## WO3(001) (monoclinic, clean surface), ordered monolayer of the thiol C6H6S (R-SH → RS* + H*, R = phenyl, H* on a surface anion), 2-molecule cell, 3.69 molecules/nm²
BEEF-vdW on rev-vdW-DF2 geometries results
remark: not checked against measurements; protons moved, so the layer isn't quite the equation's product
grafting energy per molecule from the vapour onto the ungrafted surface (favourable when negative): -0.61 eV

## a-Al2O3 with a surface OH coverage of 7.2 per nm², reaction O-H* + AlMe3 → O-AlMe2* + CH4 (AlMe3 = trimethylaluminium) at a full inhibitor layer of bis(dimethylamino)dimethylsilane (bound by SiMe2(NMe2)2 + H* → SiC4H12N* + C2H7N; 1.8 per nm²), less one molecule per cell,, 1.11 nm² surface unit cell
HSE06-D3(BJ)//r2SCAN+rVV10 results
remark: not checked against measurements; one patch of a glass that a learned potential made; the slab has a lower form
transition-state level, with the zero of energy at the separated reactants: -1.01 eV
Ea from the adsorbed state: 0.83 eV
TS energy on the inhibited surface relative to that on the uninhibited surface, each at its best site: 0.43 eV
final-state energy with products adsorbed, relative to reactants at infinite separation: -3.06 eV
reaction energy from the separated reactants to the separated products: -2.77 eV